compound, symmetry, system, expt., theory, result
trigonal Tl₂HgBe₂F₈, "P-3, No. 147", no spin, -, r2SCAN+rVV10, density 6.04 g/cm^3; cohesive energy of the solid 4.15 eV per atom
monoclinic double perovskite Sr₂CaMoO₆, -, -, -, DFT (r2SCAN), density 4.90 g/cm^3; signed distance to the hull of all other phases (positive above) -31 meV atom⁻¹; cohesive energy of the solid 5.77 eV per atom
hexagonal GdCo₂Cu₃, "P6/mmm, No. 191", -, -, DFT (r2SCAN), density 9.06 g/cm^3; signed distance to the hull of all other phases (positive above) 155 meV atom⁻¹; cohesive energy of the solid 4.17 eV per atom; density of states at the Fermi level 0.84 per eV per atom
cubic Na₆MgCl₈, "Fm-3m, No. 225", -, -, DFT (r2SCAN), density 2.13 g/cm^3; signed distance to the hull of all other phases (positive above) -5 meV atom⁻¹; cohesive energy of the solid 3.35 eV per atom
orthorhombic TaMo₂N₃, "Pmn2₁, No. 31", -, -, DFT-PBE, density 11.02 g/cm^3; signed distance to the hull of all other phases (positive above) 21 meV atom⁻¹; cohesive energy of the solid 6.73 eV per atom; density of states at the Fermi level 0.27 per eV per atom
rhombohedral CrO(OH), "R3m, No. 160", -, "CrO(OH) (bracewellite, Pnma): density = 4.47 g/cm³ (single crystal)", r2SCAN+U, density 4.06 g/cm^3; signed distance to the hull of all other phases (positive above) 9 meV atom⁻¹
trigonal RbBiMgPdO₆, "P312, No. 149", -, -, r2SCAN+rVV10, density 5.15 g/cm^3; signed distance to the hull of all other phases (positive above) 12 meV atom⁻¹; cohesive energy of the solid 4.11 eV per atom
orthorhombic La₂Ni₂Sn, "Immm, No. 71", -, -, DFT (r2SCAN), density 7.67 g/cm^3; signed distance to the hull of all other phases (positive above) 46 meV atom⁻¹; cohesive energy of the solid 4.62 eV per atom; density of states at the Fermi level 0.45 per eV per atom
tetragonal LiCuO, "I4/mmm, No. 139", -, -, DFT-PBE, density 4.10 g/cm^3; signed distance to the hull of all other phases (positive above) -41 meV atom⁻¹; cohesive energy of the solid 3.95 eV per atom
Bi2OCl2F2, C2/m, -, -, DFT (r2SCAN), density 6.44 g/cm^3; signed distance to the hull of all other phases (positive above) 36 meV atom⁻¹; cohesive energy of the solid 3.46 eV per atom
orthorhombic NaCuTiF₇, "Imma, No. 74", -, -, DFT (r2SCAN), density 3.09 g/cm^3; signed distance to the hull of all other phases (positive above) 14 meV atom⁻¹; cohesive energy of the solid 4.59 eV per atom
monoclinic Li₅O₂(O₂), "C2/m, No. 12", -, -, r2SCAN+rVV10, density 2.04 g/cm^3; signed distance to the hull of all other phases (positive above) 119 meV atom⁻¹; cohesive energy of the solid 3.76 eV per atom
(SF2)(N3S3F3), P1, -, -, r2SCAN+D4, density 2.17 g/cm^3; signed distance to the hull of all other phases (positive above) 402 meV atom⁻¹
cubic Ti₄Fe₉Ga₃, "Pm-3m, No. 221", -, -, DFT-PBE, density 7.65 g/cm^3; cohesive energy of the solid 4.87 eV per atom; density of states at the Fermi level 0.94 per eV per atom
tetragonal VMoO₅, "P4/n, No. 85", -, -, r2SCAN+U+rVV10, density 4.28 g/cm^3; signed distance to the hull of all other phases (positive above) 55 meV atom⁻¹
tetragonal SmMnSi, "P4/nmm, No. 129", -, -, DFT (r2SCAN), density 6.38 g/cm^3; signed distance to the hull of all other phases (positive above) -56 meV atom⁻¹; density of states at the Fermi level 0.27 per eV per atom
monoclinic Ag₃Mn₂F₇, "Cm, No. 8", -, -, r2SCAN+U, density 5.72 g/cm^3; signed distance to the hull of all other phases (positive above) 49 meV atom⁻¹
tetragonal K₂LaNpO₆, "I4/m, No. 87", -, -, DFT (r2SCAN), density 5.48 g/cm^3; signed distance to the hull of all other phases (positive above) 23 meV atom⁻¹; cohesive energy of the solid 5.53 eV per atom
orthorhombic CaYb₂Mg₃Si₃, "Amm2, No. 38", -, -, DFT (r2SCAN), density 4.57 g/cm^3; signed distance to the hull of all other phases (positive above) 7 meV atom⁻¹; cohesive energy of the solid 3.33 eV per atom; density of states at the Fermi level 0.09 per eV per atom
LiPO2F2, P-421m, -, -, rev-vdW-DF2, density 2.27 g/cm^3; signed distance to the hull of all other phases (positive above) 631 meV atom⁻¹
monoclinic Tl₂Ti₂O₅, "C2/c, No. 15", -, -, r2SCAN+U, density 7.00 g/cm^3; signed distance to the hull of all other phases (positive above) 100 meV atom⁻¹
orthorhombic V₃CoB₂, "Pmm2, No. 25", -, -, DFT (r2SCAN), density 6.42 g/cm^3; signed distance to the hull of all other phases (positive above) 46 meV atom⁻¹; cohesive energy of the solid 5.80 eV per atom; density of states at the Fermi level 0.48 per eV per atom
Pt3Zn3Sn4, Im-3m, -, -, DFT (r2SCAN), density 10.55 g/cm^3; signed distance to the hull of all other phases (positive above) 93 meV atom⁻¹; cohesive energy of the solid 3.82 eV per atom; density of states at the Fermi level 0.21 per eV per atom
rhombohedral Ba₇Gd₂O₁₀, "R-3m, No. 166", -, -, DFT (r2SCAN), density 6.52 g/cm^3; signed distance to the hull of all other phases (positive above) 31 meV atom⁻¹; cohesive energy of the solid 5.66 eV per atom